Crystal & Symmetry & Case & Theory & Remark & Result \\
\hline
BaCrP2O7 & P-1 & - & r²SCAN & - & theoretical largest eigenvalue gap in the neighborhood of the Fermi level 1.968 eV; theoretical highest occupied to lowest unoccupied eigenvalue gap 1.968 eV \\
YGeS & I4/mmm, tetragonal & germanium-site bismuth, 1 out of 10 & TM & doubtful: it includes the strain energy of another functional's geometry & substitution energy -0.10 eV \\
Ga$_5$Sc$_4$Ca & P4/mmm, tetragonal & (110) surface, 9.5 Å thick layer & HSE06 & - & workfunction 3.68 eV \\
AgCs$_2$Cl$_7$ & C2/m, monoclinic & - & HSEsol & doubtful & theoretical largest eigenvalue gap in the neighborhood of the Fermi level 1.724 eV \\